Simulation summary

According to DFT-PBEsol, a neutral Sn-on-Bi antisite defect (site 1 of 2) in In12SnBi3 (space group P4/mmm) (supercell of 32 atoms) has an average outward displacement of the defect's nearest neighbors of -0.035 Å and a maximum atomic displacement in the host lattice of 0.060 Å.
At the DFT (r2SCAN) level, Al substituting for Zn in Cd2ZnSSe2 (space group P3m1) (1 in 4) shows a substitutional energy of 0.70 eV.
At the vdW-DF2 level, Ti3VN4 (space group Cmmm) shows a D(E) averaged from about 0.4 eV below to about 0.4 eV above EF of 0.517 states/eV per atom.
At the DFT (r2SCAN) level, Ge3Se4(010) (space group C2/m) (film 3.7 angstroms in thickness) (remark: doubtful) shows a D(E) averaged from about 0.2 eV below to about 0.2 eV above EF of 0.274 states/eV per atom.
According to DFT (LDA), FeIr5(010) (space group Cm) (film 4.1 angstroms in thickness) has a work function φ of 4.77 eV.
At the PBEsol+DMFT level, a sheet of VSn4Se10 (space group C2/m) (2 layers) shows a calculated bandgap energy of 0.00 eV.
According to hybrid DFT (HSE06), TaW5Pt2 (space group P-4m2) has a calculated bandgap energy of 0.00 eV.
At the PET-OMat-S (machine-learned potential) level, Ru3Co3Cu2 (space group Pmm2) shows a volume of 12.3 A^3/atom.